Simulation summary

Q: What does DFT-r2SCAN give for Ru2CuPtO8 (Immm) (-0.5% biaxial strain in the (100) plane)?
A: The cell volume per atom is 10.3 Å³/atom.

Q: What does DFT-PBEsol give for β-Sn (I41/amd)?
A: The frequency of the lowest Γ-point optical mode (negative values denote imaginary frequencies) is 43.97 1/cm, the phonon resistivity ρ_ph perpendicular to c at room temperature is 8.561 μΩ cm, the phonon-limited resistivity along the c axis at room temperature is 13.73 μΩ cm, the electron-phonon coupling constant λ is 0.768 and the average distance an electron travels between collisions at room temperature is 9.134 nm.
In the lab, it shows a resistivity of 9.9 μΩ cm (β, single crystal, in the basal plane, 298 K), a resistivity of 13.3 μΩ cm (tetragonal, along c, 298 K) and an electron–phonon coupling constant of 0.6 (by McMillan's formula).

Task: estimate the WC result for GaAlN2 (P4/mmm) (-1.5% uniaxial strain along [100]).
Answer: calculated minimum vertical band gap 2.307 eV

Task: estimate the DFT-PBEsol result for ZnCdMg2O4 (P-4m2) (remark: without LO-TO splitting).
Answer: top zone-centre optical mode 604 1/cm

Q: What does DFT-HSE06 give for CdMg3O4 (P3m1)?
A: The calculated minimum vertical band gap is 2.608 eV.

Task: estimate the DFT (LDA) result for CdRbClBr2 (P2_1/m) (under biaxial strain of +1.5% in the (001) plane).
Answer: cell volume per atom 30.1 Å³/atom

Q: What does optB88-vdW give for Ba2MgPd (R3m)?
A: The formation enthalpy is -0.40 eV atom⁻¹.

Task: estimate the DFT-r2SCAN result for Ca4RbKCs2Sb4 (I4mm) (uniaxially strained by -1.5% along [100], zero transverse strain) (remark: without LO-TO splitting).
Answer: top zone-centre optical mode 230 1/cm

Q: What does RPA@r2SCAN give for NbTaLi2O6 (Imm2)?
A: The formation enthalpy is -2.70 eV atom⁻¹.

Task: estimate the MACE-MPA-0 (machine-learned potential) result for CuAg2AsS4 (I-4).
Answer: cell volume per atom 21.6 Å³/atom

Q: What does PET-OMat-S (machine-learned potential) give for CuPd7 (Fm-3m)?
A: The bulk modulus K is 150 GPa.

Task: estimate the DFT-PBEsol result for AuAgY2Sr2Se6 (Amm2).
Answer: calculated energy band gap 1.21 eV

Task: estimate the DFT-r2SCAN result for InK2RbCl4 (P2/m) (under biaxial strain of -1.5% in the (001) plane).
Answer: largest In–ligand distance in the first coordination shell 3.226 Å and strain perpendicular to the (001) plane 1.753 %

Task: estimate the DFT-PBEsol result for Mg2HgGe (Fm-3m).
Answer: cell volume per atom 19.7 Å³/atom

Task: estimate the DFT (LDA) result for AlBN2 (Cm) (at a pressure of 3 GPa).
Answer: cell volume per atom 8.7 Å³/atom

Task: estimate the PET-OMAD-S+D3(BJ) (machine-learned potential) result for PbGa2MgN4 (I-42m).
Answer: shear modulus (VRH average) 65.82 GPa, aggregate Young's modulus Y (VRH) 172.0 GPa, elastic modulus C11 193.0 GPa, elastic modulus C12 123.9 GPa, elastic modulus C13 121.4 GPa and elastic modulus C33 215.6 GPa